1. cubic BN, B self-interstitial, charge +2, spin 1/2, about C3v symmetry, nucleus: B with 4 N at 1.47 to 1.71 Å and 1 B at 1.72 Å, 1.72 Å from the atom with the most spin, mean of 3 alike: HSE06 (remark: this charge is never the stable one; in a test radical the isotropic part was over 25% off the all-electron value) ¹¹B isotropic HFCC -6.16 MHz, ¹¹B anisotropic hyperfine constant b (A∥ = a + 2b) 3.88 MHz